Within transition-state theory on HSE06-D3(BJ)//r2SCAN+rVV10, tris(acetylacetonato)ruthenium adsorbed on beta-Si3N4 (0001) with 6.0 OH and 6.0 NH groups per nm² (1.50 nm² cell) (remark: not checked against measurements; a lower, reacted state exists; the slab has a lower form) is found to have an Arrhenius activation energy Ea,des for desorption of the intact molecule, T = 250 °C of 0.94 eV, a decadic logarithm of the molecular desorption rate constant in s⁻¹ at 150 °C of 8.7, a decadic logarithm of the molecular desorption rate constant in s⁻¹ at 250 °C of 10.8 and a decadic logarithm of the molecular desorption rate constant in s⁻¹ at 350 °C of 12.3. Zn adatom on a free-standing 1T-PtSe2 monolayer with a nearest-neighbour Se divacancy across the layer, one vacancy in the top and one in the bottom face was studied in r2SCAN+rVV10 (remark: not checked against measurements; leaving the opening costs more), where its Eb for penetration through the sheet, from the landing site equals 0.68 eV. an individual S atom on a suspended, defect-free hexagonal bilayer SiO2 membrane (at its deepest site) was studied in HSE06-D3(BJ) on r2SCAN+rVV10 geometries, where its net spin magnetic moment μs equals 2 Bohr magnetons and its calculated E_LUMO − E_HOMO at Γ (84 sheet atoms per periodic cell) equals 2.41 eV. Within ωB97M-V/SMD//B3LYP-D4, the aqueous cleavage of the Si-N bond of Si(NHSiH3)2(OH)-NHSiH3 (a cluster model of silicon nitride) by NH2O⁻ (3 further explicit waters, etchant at 1 mol/L, associative path) (remark: this method missed its lab check; ωB97M-V's Si-N barriers are far below those from measured etch rates) is found to have a ΔG‡ at 25 °C (maximum rise in G from the reactants or any prior minimum) of 48.9 kJ/mol, a log10 k (Eyring, per bond, k in s⁻¹, 25 °C, 1 M etchant) of 4.2 and a dilute-limit log k at 25 °C (k = second-order Eyring rate constant per bond in M⁻¹ s⁻¹) of 7.0.